Crystal	Space group	System	Method	Remark	Result
Sc5HfN6 (scandium hafnium nitride)	No. 12	(010) facet, film 9.5 angstroms in thickness	BEEF-vdW	doubtful: it includes the strain energy of another functional's geometry	surface energy 2.6 J m-2
Pb2ZrTiO6	R3m	Ta substituting for Ti, 1 in 4	DFT-PBEsol	-	substitution energy E_sub 1.1 eV
As3Ba4Hg2P	No. 8	-	DFT-PBEsol	-	atomic volume 31 A^3/atom
Chevrel-phase Mo6S8Y	-	V_S⁰ (next to 4 Mo), cell size N_atoms = 30	GFN1-xTB (tight binding)	-	electronic DOS in a window of about ±0.4 eV centered on the Fermi energy 0.679 states/eV per atom
Zr6N (zirconium nitride)	No. 12	P_N, 1 in every 4 substituted	DFT-HSE06	-	substitution energy E_sub 1.8 eV
MnSn4Te5 (manganese tin telluride)	No. 79	(110) facet, film 6.9 angstroms in thickness	PBEsol+SOC	not the ground state	total magnetic moment per atom 0.5 μB/atom
Ge2Ru3Sc3Si(10-10) surface	No. 189	film 17.9 angstroms in thickness	DFT-PBEsol	-	surface energy 2.1 J m-2
TaNbS4 (tantalum niobium sulfide)	No. 109	-	DFT-PBEsol	doubtful: the cell and its end members may not have kept one structure	mixing energy relative to NbS2 and TaS2 in the P42/mnm structure -3.212 meV/atom
CsO2Cl	Cmcm	(100) surface, 16.2 Å film	PBEsol+D3	-	conduction band minimum below the vacuum level 2.1 eV
La2Cu3MnGe4	P-4m2	neutral La vacancy, 30-atom cell	DFT-r2SCAN	-	electronic DOS in a window of about ±0.4 eV centered on the Fermi energy 0.368 states/eV per atom; spin polarization near E_F 14.42 %; net spin magnetisation per cell 11.4 Bohr magnetons; largest single-site spin moment (m_max) 3.904 Bohr magnetons
Ca3La3Pd4 intermetallic	No. 5	Pt_Pd (site 1 of 3), 1 in every 12 substituted	DFT-PBEsol	-	electronic DOS in a window of about ±0.4 eV centered on the Fermi energy 0.750 states/eV per atom
Ti3W4 intermetallic	No. 42	-	HISS	-	theoretical E_g 0.0 eV
Hf4Ti3N7 (hafnium titanium nitride)	No. 160	O_N (site 7 of 7), 4.76% O doping	DFT-r2SCAN	-	electronic DOS in a window of about ±0.4 eV centered on the Fermi energy 0.362 states/eV per atom
Ta8PdIr23 intermetallic	No. 123	-	AM05	-	electronic DOS in a window of about ±0.4 eV centered on the Fermi energy 0.404 states/eV per atom
K2TlFeO4 (potassium thallium iron oxide)	No. 82	-	DFT-r2SCAN	not the ground state	largest single-site spin moment (m_max) 3.945 Bohr magnetons
La3MoO6 (lanthanum molybdenum oxide)	No. 148	V_Mo⁰ (site 1 of 2), cell size N_atoms = 40	DFT-PBEsol	not the ground state	largest single-site spin moment (m_max) 1.494 Bohr magnetons
Ni3Ti-type Pt3Ti	-	Li_Pt (site 2 of 2), 1 in every 24 substituted	DFT-r2SCAN	doubtful: the cell, or its vacuum, may be too small for this result	avg. dopant–NN distance (12 neighbors) 2.753 Å
stannite Cu2GeTe4Zn	-	Ca_Cu, 1 in every 10 substituted	DFT-r2SCAN	doubtful	substitution energy E_sub -1.8 eV
Mg4AuCu intermetallic	No. 97	Mg_Cu⁰, cell size N_atoms = 48	DFT-HSE06	-	electronic DOS in a window of about ±0.4 eV centered on the Fermi energy 0.299 states/eV per atom
Ti3Pd4 intermetallic	No. 139	(101) facet, film 9.6 angstroms in thickness	DFT-HSE06	doubtful: it includes the strain energy of another functional's geometry	surface energy 1.9 J m-2
Cd4S4TeZn	No. 119	Se_S (next to 4 Cd), 1 in every 12 substituted	DFT-HSE06	doubtful: it includes the strain energy of another functional's geometry	substitution energy E_sub 0.0 eV
MgNiSn2 intermetallic	No. 65	(100) facet, film 11.5 angstroms in thickness	DFT-r2SCAN	-	surface energy 0.9 J m-2
Br2I4Sn3	No. 164	Se_Br, 12.5% Se doping	rVV10	doubtful: the moment doesn't fit the electron count, so bands are partly filled on this k-mesh	theoretical largest E_g near the Fermi energy 1.469 eV; theoretical gap between the highest occupied and lowest unoccupied levels 0.000 eV
AlAsIn2N2(100) surface	No. 44	film 5.5 angstroms in thickness	DFT-r2SCAN	-	conduction band minimum below the vacuum level 4.5 eV